1. Rh4Sb4SeS3 [R3], -1.5% biaxial strain in the (0001) plane: SevenNet-l3i5 (machine-learned potential) elastic strain energy 4.089 meV/atom, mean in-plane stress σ∥ (positive = tensile) -2.268 GPa
2. trigonal Ge3S4Te2 [P3m1], +1% biaxial strain in the (0001) plane: HSE06+D3(BJ) density of states within about 0.2 eV of the Fermi energy 0.400 states/eV per atom
3. LaNiCu2 [R3m]: HSE06 calculated VBM–CBM gap 0.00 eV
4. La2Ni2SnSiN2 [P4mm]: r2SCAN second-order elastic constant C33 232.1 GPa, second-order elastic constant C44 73.07 GPa, isotropic Poisson ratio (VRH) 0.305, polycrystalline longitudinal sound velocity 5.345 km/s, S-wave velocity of the polycrystalline material 2.830 km/s, Debye temperature ΘD from the average sound velocity 368.6 K
5. cubic BiCrO3 [Pm-3m]: HSE06 (remark: not the ground state; doubtful: it includes the strain energy of another functional's geometry) formation energy -1.53 eV/atom
6. rhombohedral Mo2Ti3 [R-3m]: r2SCAN+rVV10 density of states within about 0.2 eV of the Fermi energy 1.176 states/eV per atom
7. orthorhombic Rh3VZr2 [Immm]: PET-OMat-S (machine-learned potential) formation energy -0.62 eV/atom
8. tetragonal ordered Sr0.5Ca0.5Co2N2 [I422]: r2SCAN+rVV10 volume per atom 14.2 Å³/atom
9. monoclinic Pb5SrTe6 [C2/m], on the lattice of SrCa5Te6: HSE06 calculated lowest direct bandgap 1.468 eV
10. triclinic C6H10INO2 [P-1]: DD-r2SCANH calculated VBM–CBM gap 6.66 eV
11. tetragonal MgCr4 [I4/m]: OFR2 density of states within about 0.2 eV of the Fermi energy 0.831 states/eV per atom
12. hexagonal AlAgMg2 [P63/mmc]: MS-PBEl density of states within about 0.2 eV of the Fermi energy 0.300 states/eV per atom
13. hexagonal He [P63/mmc], at 1.5 GPa: PBE0 calculated lowest direct bandgap 22.15 eV
14. monoclinic ordered Hf0.5Zr1.5NiGeSi [Cm], at 2.5 GPa: LDA density of states within about 0.2 eV of the Fermi energy 0.577 states/eV per atom
15. trigonal GaPtLaO6 [P312]: PBEsol density of states within about 0.2 eV of the Fermi energy 0.861 states/eV per atom
16. tetragonal Sn2Co [I4/mcm], +0.8% biaxial strain in the (100) plane: PBEsol+DMFT largest screened d-shell local moment in the paramagnetic phase 0.195 Bohr magnetons, highest instantaneous on-site magnetic moment of the d electrons 1.397 Bohr magnetons, quasi-particle mass in units of the bare band mass 1.369
17. monoclinic CuIn4O7 [C2/m], at 8 GPa: r2SCAN volume per atom 11.4 Å³/atom
18. YV2Ru3 [P4/mmm], at 12 GPa: r2SCAN calculated VBM–CBM gap 0.00 eV
19. tetragonal ScCs2I5 [P4/mmm], +0.75% uniaxial strain along [001]: r2SCAN calculated VBM–CBM gap 2.20 eV
20. orthorhombic NiVSi [Pnma]: PBEsol volume per atom 11.9 Å³/atom
21. orthorhombic TaScC2 [Pmmn], -2% uniaxial strain along [100]: PBEsol density of states within about 0.2 eV of the Fermi energy 0.150 states/eV per atom, elastic strain energy 6.617 meV/atom, stress along the uniaxial loading direction (positive for tension) -9.103 GPa
22. tetragonal Mo5Ti3 [P4/mmm]: PET-MAD-S 1.6 (machine-learned potential) bulk modulus 158 GPa
23. tetragonal ordered AuCd0.5Zn0.5 [I4/mmm]: MS1 (remark: doubtful: it relaxed to a cell whose proportions differ from the given one's by over 8%) density of states within about 0.2 eV of the Fermi energy 0.243 states/eV per atom, average Fermi velocity 14.64 10⁵ m/s, energy relative to the P4/mmm phase 58.85 meV/atom
24. rhombohedral AgCo [R-3m], at 4 GPa: PBEsol+DMFT largest screened d-shell local moment in the paramagnetic phase 1.397 Bohr magnetons, highest instantaneous on-site magnetic moment of the d electrons 1.784 Bohr magnetons, quasi-particle mass in units of the bare band mass 4.973